{"formula": "Cl-covered RuAl(110) at a coverage of 16.0 Cl atoms/nm², starting from the clean surface", "case": "removal of one surface atom as AlCl3(g), 1.00 nm² surface cell", "xc": "r2SCAN+rVV10", "remark": "not checked against measurements; a rebuilt layer, which a real surface needn't reach; an upper bound; r2SCAN+rVV10's magnetism here may be an artefact", "energy cost of removal at the easiest site found, with any ligands abstracted from the surface [eV]": 0.42}
{"formula": "chlorine-terminated (100) surface of Si0.5Ge0.5 in the 2×1 reconstruction, each dimer atom singly capped, following adsorption of 19.6 oxygen atoms per square nanometer", "case": "removal of one surface atom as GeO(g), 1.23 nm² surface cell", "xc": "RPBE//r2SCAN+rVV10", "remark": "not checked against measurements; a rebuilt layer, which a real surface needn't reach; an upper bound; one random arrangement of the alloy", "energy cost of removal at the easiest site found, with any ligands abstracted from the surface [eV]": 1.86}
{"formula": "I-covered Al(110) at a coverage of 2.2 I atoms/nm², starting from the clean surface", "case": "removal of one surface atom as AlI(g), 0.90 nm² surface cell", "xc": "rev-vdW-DF2//r2SCAN+rVV10", "remark": "not checked against measurements; an upper bound", "energy cost of removal at the easiest site found, with any ligands abstracted from the surface [eV]": 2.30}
{"formula": "amorphous InGaZnO4 with 3.4 HBr nm⁻² adsorbed on the clean surface", "case": "removal of one surface atom as H2O(g), 1.16 nm² surface cell", "xc": "HSE06//r2SCAN+rVV10", "remark": "not checked against measurements; a rebuilt layer, which a real surface needn't reach; an upper bound; one patch of a glass that a learned potential made", "energy cost of removal at the easiest site found, with any ligands abstracted from the surface [eV]": 1.63}
{"formula": "initially clean monoclinic ZrO2(-111) with 6.8 HBr per nm² adsorbed", "case": "removal of one surface atom as H2O(g), 1.33 nm² surface cell", "xc": "r2SCAN+rVV10", "remark": "not checked against measurements; a rebuilt layer, which a real surface needn't reach; an upper bound", "energy cost of removal at the easiest site found, with any ligands abstracted from the surface [eV]": 1.11}
{"formula": "rearranged form of amorphous HfO2 with F, after replacing 5.0 O per nm² by 2 F each", "case": "removal of one surface atom as HfF4(g), 1.20 nm² cell", "xc": "HSE06//r2SCAN+rVV10", "remark": "not checked against measurements; a rebuilt layer, which a real surface needn't reach; an upper bound; one patch of a glass that a learned potential made", "energy cost of removal at the easiest site found, with any ligands abstracted from the surface [eV]": 2.32}
{"formula": "initially clean MgO(100) with 5.7 adsorbed HBr molecules per nm²", "case": "removal of one surface atom as H2O(g), 1.41 nm² surface cell", "xc": "r2SCAN+rVV10", "remark": "not checked against measurements; a rebuilt layer, which a real surface needn't reach; an upper bound", "energy cost of removal at the easiest site found, with any ligands abstracted from the surface [eV]": 2.07}
{"formula": "rearranged form of bare C54-TiSi2(001), after adsorbing 11.5 Cl per nm²", "case": "removal of one surface atom as TiCl4(g), 1.57 nm² surface cell", "xc": "r2SCAN+rVV10", "remark": "not checked against measurements; a rebuilt layer, which a real surface needn't reach; an upper bound", "energy cost of removal at the easiest site found, with any ligands abstracted from the surface [eV]": 0.59}